Simulation summary

When the Si vacancy (V_Si) in β-silicon nitride (net charge -2, on the nitrogen lattice site with 3 N–Si bonds of 1.73 Å) is calculated with DFT (r2SCAN), the Bader charge of one N atom 2.8 Å from the defect center (higher value of the 2 types at that distance) is -1.56 e, the N Bader charge (mean of 4 atoms, 2.9 Å from defect centre) is -2.31 e, the N Bader charge (mean of 2 atoms, 3.2 Å from defect centre) is -2.32 e, the Si Bader charge (mean of 2 atoms, 3.2 Å from defect centre) is 3.07 e, the Si Bader charge (mean of 2 atoms, 4.1 Å from defect centre) is 3.07 e and the Bader charge of one N atom 4.6 Å from the defect center is -2.32 e. When an In atom (bonded to 4 O; 3.39 Å from the defect) at an O vacancy holding one H (charge +1; as H on metal; the missing O was bonded to 2 In and 2 Zn; nearest metals In at 2.0 Å, Zn at 2.2 Å, In at 2.3 Å, Zn at 2.6 Å and In at 3.4 Å) in amorphous oxide with a metal composition of In:Ga:Zn = 4:2:3 is calculated with DFT (r2SCAN) (remark: not checked against measurements; a learned potential made the glass; without the cell's charged background, about 0.2 eV higher per unit of positive charge; with the core hole its sign may differ), the initial-state ΔBE(In 1s) vs. the In mean in the defect-free film is -0.20 eV and the ΔE_B(In 1s, initial state) with respect to the same site in the defect-free cell is 0.08 eV. We ran PBEsol on rescaled r²SCAN geometries on a pair of boron and nitrogen interstitials in aluminum [Fm3̄m] (108-atom host supercell, solutes separated by 4.38 Å, no host atom adjacent to both, 6 aluminum atoms around B and 4 around N) (remark: not checked against measurements; takes r2SCAN's k-mesh correction, which is too large for this functional) and found that its binding energy of the complex (positive if association is favoured) is -0.041 eV. We ran harmonic transition-state theory on optB88-vdW//rev-vdW-DF2 on the hydrogenation of hfac* by HCOOH* to hfacH* and HCOO* on Ru(0001) (Hhfac: hexafluoroacetylacetone (enol), hfac: hexafluoroacetylacetonate) (remark: the same calculation in rev-vdW-DF2 missed its lab check on barriers) and found that its log10 k_b (s⁻¹ per site, unit coverages) at 300 °C is 7.9.